DFT results

vapor-phase oxidative addition of CH4 at the metal center of Ru(dmbd)(CO)2 leading to RuH(dmbd)(CH3)(CO)2, dmbd: 2,3-dimethylbutadiene
functional: ωB97X-D3(BJ)
Hirshfeld charge of Ru in the first reactant: 0.30 e
d(C–H) of the reacting bond in the second reactant: 1.10 angstrom
C-H Mayer BO (reacting bond, reactant 2): 1.00
C Hirshfeld charge (reactant 2): -0.17 e

gas-phase oxidative addition Ru(C2H5)Cp(CO) + HI → RuH(C2H5)CpI(CO)
functional: ωB97X-D3(BJ)
Hirshfeld charge of Ru in the first reactant: 0.29 e
d(I–H) of the reacting bond in the second reactant: 1.61 angstrom
I-H Mayer BO (reacting bond, reactant 2): 0.99
I Hirshfeld charge (reactant 2): -0.06 e

the gas-phase reaction Ru(tmm)(CO)2 + Si(CH3)(OSiH3)3 → Ru(Si(OSiH3)3)(CH3)(tmm)(CO)2, second reactant: a molecular model of a methyl; surface modeled: a low-k organosilicate; tmm: trimethylenemethane
functional: ωB97X-D3(BJ)
Hirshfeld charge of Ru in the first reactant: 0.34 e
d(Si–C) of the reacting bond in the second reactant: 1.84 angstrom
Si-C Mayer BO (reacting bond, reactant 2): 1.22
Hirshfeld charge q(Si) at the reaction centre of the second reactant: 0.57 e

the gas-phase reaction Ru(dmbd)(CO)2 + Si(NH2)4 → RuH(NHSi(NH2)3)(dmbd)(CO)2, second reactant: a molecular model of an amino group; surface modeled: silicon nitride; dmbd: 2,3-dimethylbutadiene
functional: ωB97X-D3(BJ)
Hirshfeld charge of Ru in the first reactant: 0.30 e
d(H–N) of the reacting bond in the second reactant: 1.01 angstrom
H-N Mayer BO (reacting bond, reactant 2): 0.95

the gas-phase reaction Ru(C2H5)Cp(CO) + C6H5OH → RuH(OC6H5)(C2H5)Cp(CO), second reactant: a molecular model of a phenolic hydroxyl; surface modeled: an oxidised carbon mask, or a resist
functional: ωB97X-D3(BJ)
Hirshfeld charge of Ru in the first reactant: 0.29 e
d(H–O) of the reacting bond in the second reactant: 0.96 angstrom
H-O Mayer BO (reacting bond, reactant 2): 0.96

vapor-phase oxidative addition (OA) step Ru(CO)3 + H2O → RuH(OH)(CO)3
functional: ωB97X-D3(BJ)
Hirshfeld charge of Ru in the first reactant: 0.20 e
d(O–H) of the reacting bond in the second reactant: 0.96 angstrom
O-H Mayer BO (reacting bond, reactant 2): 1.00
O Hirshfeld charge (reactant 2): -0.33 e

the gas-phase oxidative addition Ru(cymene) + NH3 → RuH(cymene)(NH2), cymene: p-cymene
functional: ωB97X-V
Hirshfeld charge of Ru in the first reactant: 0.19 e

the gas-phase reaction RuO4 + Si(OH)2(OSiH3)2 → RuO3(OSi(OH)(OSiH3)2)(OH), second reactant: a molecular model of a geminal silanol; surface modeled: silica
functional: ωB97X-D3(BJ)
Hirshfeld charge of Ru in the first reactant: 1.07 e
d(H–O) of the reacting bond in the second reactant: 0.96 angstrom
H-O Mayer BO (reacting bond, reactant 2): 0.93

vapor-phase oxidative addition (OA) step Ru(CO)4 + CH3CH2I → Ru(C2H5)I(CO)4
functional: ωB97X-D3(BJ)
Hirshfeld charge of Ru in the first reactant: 0.13 e
d(C–I) of the reacting bond in the second reactant: 2.13 angstrom
C-I Mayer BO (reacting bond, reactant 2): 1.03
Hirshfeld charge q(C) at the reaction centre of the second reactant: -0.08 e

gas-phase oxidative addition Ru(dmbd)(CO)2 + Si2H6 → Ru(SiH3)2(dmbd)(CO)2, dmbd: 2,3-dimethylbutadiene
functional: ωB97X-D3(BJ)
Hirshfeld charge of Ru in the first reactant: 0.30 e
Si–Si distance of the second reactant's reacting bond: 2.33 angstrom
MBO of the reacting Si–Si bond in reactant 2: 0.95
Hirshfeld charge q(Si) at the reaction centre of the second reactant: 0.2 e

vapor-phase oxidative addition (OA) step Ru(CO)3 + CH4 → RuH(CH3)(CO)3
functional: ωB97X-D3(BJ)
Hirshfeld charge of Ru in the first reactant: 0.20 e
d(C–H) of the reacting bond in the second reactant: 1.10 angstrom
C-H Mayer BO (reacting bond, reactant 2): 1.00
C Hirshfeld charge (reactant 2): -0.17 e

the gas-phase addition RuO4 + BH3 → RuH(O)3(BH2O)
functional: ωB97X-D3(BJ)
Hirshfeld charge of Ru in the first reactant: 1.07 e
d(B–H) of the reacting bond in the second reactant: 1.20 angstrom
B-H Mayer BO (reacting bond, reactant 2): 0.98
B Hirshfeld charge (reactant 2): 0.18 e

vapor-phase oxidative addition (OA) step Ru(CO)3 + CH3OH → RuH(CH3O)(CO)3
functional: ωB97X-D3(BJ)
Hirshfeld charge of Ru in the first reactant: 0.20 e
d(O–H) of the reacting bond in the second reactant: 0.96 angstrom
O-H Mayer BO (reacting bond, reactant 2): 0.98
O Hirshfeld charge (reactant 2): -0.26 e